Computed values

## cubic NbMo (Pm-3m), (110) facet, 6.8 Å thick layer
r²SCAN results
calculated band gap: 0.00 eV

## orthorhombic HfZr₂Ti₃Sn₃ (Amm2)
DFT-LDA results
density of states within about 0.4 eV of the Fermi level: 0.800 states/eV per atom

## Mg5YAg6 (P2/m), (001) surface, 7.1 Å film
HSE results
calculated band gap: 0.00 eV

## MgIn₈, (001) film, approx. thickness 10 Å, Cd instead of the outermost In
GAM results
calculated band gap: 0.00 eV

## MgAu14Cu (P4/mmm), Ag substituting for Au (site 4 of 5), 1 in 28
r²SCAN results
lattice constant a: 5.760 Å
lattice constant c: 8.257 Å
mean distance from the doped site to its 12 nearest neighbours: 2.862 Å
change in volume per atom: -0.040 %

## Hf2ZrN2 (R3m), C substituting for N (site 1 of 2), 1 in 14
r²SCAN results
substitution energy: 1.47 eV

## tetragonal TaPt (P4/mmm), (110) facet, 9.9 Å thick layer
BEEF-vdW results
density of states within about 0.2 eV of the Fermi level: 0.823 states/eV per atom

## triclinic BiTaO₄, Cr substituting for Bi (site 1 of 2), substitution level 1/4
GGA-PBEsol results
remark: doubtful: differences from other cells or methods may come from unequal k-meshes, smearings or other settings
largest spin moment on one atom: 2.495 μB

## tetragonal NbCo₄Al₅ (P4/mmm), neutral Co antisite on the Al site (site 1 of 3), 40-atom host supercell, chemical potentials taken from the elemental phases
PET-OMat-S (machine-learned potential) results
formation energy: 1.76 eV

## rhombohedral PtCoO₂ (R-3m), Cu substituting for Pt, substitution level 1/7
HSE results
remark: doubtful: it includes the strain energy of another functional's geometry
substitution energy: 0.32 eV

## rhombohedral Nb₈CuNi₃Al₁₂ (R-3m)
GGA-PBEsol results
formation energy: -0.48 eV per atom

## La2FeCoO6 (R-3)
r²SCAN results
formation energy: -2.74 eV per atom

## Ca2Ir2GaSi (P4mm), neutral Si-on-Ga antisite, 24-atom cell, from the pure elements
GGA-PBEsol results
formation energy: -0.67 eV

## GdP (Fm-3m), (001) surface, 11.3 Å film
PBEsol+SOC results
density of states within about 0.2 eV of the Fermi level: 0.085 states/eV per atom
largest spin moment on one atom: 6.760 μB
largest orbital moment on one atom, in size: 0.027 μB

## monoclinic SrMg₈Zn₄ (C2/m)
HSE results
remark: doubtful
density of states within about 0.4 eV of the Fermi level: 0.328 states/eV per atom

## monoclinic Sc₂Zr₃C₄ (C2/m)
vdW-DF2 results
calculated band gap: 0.00 eV

## triclinic Fe₄PdNi₇ (P-1)
PET-OMat-S (machine-learned potential) results
remark: without LO-TO splitting
highest zone-center phonon: 280 cm⁻¹

## Ta4In (C2/m), (100) surface, 20.3 Å film
HSE results
density of states within about 0.2 eV of the Fermi level: 0.717 states/eV per atom

## triclinic CuWO₄ (P-1), Re substituting for Cu, substitution level 1/4
GGA-PBEsol results
remark: not the ground state; doubtful: two programs disagree under PBEsol
largest spin moment on one atom: 1.195 μB

## L10 FeNi, (110) facet, 7.0 Å thick layer
SevenNet-0 (machine-learned potential) results
surface energy: 2.03 J/m²

## trigonal CoNiCu₄ (P3m1), (11-20) facet, 5.0 Å thick layer
GGA-PBEsol results
work function: 4.54 eV

## tetragonal SrCuCrAs₂ (I-4m2), (100) facet, 8.0 Å thick layer
r²SCAN+rVV10 results
work function: 4.13 eV

## Zn2SiO4 (I-42d), Se substituting for Zn, 1 in 12
HSE results
lattice constant a: 7.118 Å
lattice constant c: 6.483 Å
change in volume per atom: 2.671 %

## rhombohedral Mg₂In₃GaO₈ (R-3m), neutral Ga antisite on the In site, 56-atom host supercell
DSH results
calculated widest gap near the Fermi level: 5.060 eV
calculated gap between filled and empty levels: 5.060 eV

## orthorhombic Ca₂AgCu₄As₃ (C222), Se substituting for As (4-fold site), substitution level 1/9
optPBE-vdW results
remark: doubtful: it includes the strain energy of another functional's geometry
substitution energy: -0.20 eV

## orthorhombic La₃Pd (Pnma), (100) facet, 3.6 Å thick layer
HISS results
density of states within about 0.2 eV of the Fermi level: 1.506 states/eV per atom

## rhombohedral Zn₄In₄PO₉ (R3m), intermediate defect pair
r²SCAN+D3(BJ)-ATM results
calculated widest gap near the Fermi level: 0.301 eV

## monoclinic In₆GaTe₄Se₃ (Cm), neutral In-site vacancy (site 5 of 6), 42-atom host supercell
r²SCAN results
mean outward shift of the defect site's first shell of neighbours: 0.078 Å
largest shift of a host atom: 0.226 Å

## hexagonal Ba₂AuCuAs₂ (P-6m2), (11-20) facet, 6.6 Å thick layer
r²SCAN results
ionization energy: 3.49 eV

## trigonal BiSeBr (P3m1), sheet, 2L
HSE06+D3 results
remark: doubtful
electron affinity: 4.43 eV

## Sc4ZnS2 (P21/m), P substituting for S, 1 in 8
r²SCAN results
substitution energy: 0.98 eV

## orthorhombic NbCoAs (Pnma), neutral Co antisite on the Nb site, 24-atom host supercell
r²SCAN+rVV10 results
density of states within about 0.4 eV of the Fermi level: 0.522 states/eV per atom
spin polarisation near the Fermi level: 0.90 %
net spin moment of the cell: 7.448 μB
largest spin moment on one atom: 1.730 μB